Simulation summary

compound & space group & expt. & functional & formation enthalpy [eV/atom] \\
\hline
Al3Ga2NiTh3 & P-62m, No. 189 & - & r²SCAN & -0.59 \\
Bi2BaNa4 & R-3m, No. 166 & - & r²SCAN & -0.70 \\
HgBr2 & Cmc21, No. 36 & formation enthalpy -40.5 kcal/mol (298 K) & optB86b-vdW & -0.43 \\
Al2Pt2Sr & P4/nmm, No. 129 & - & r²SCAN+rVV10 & -1.03 \\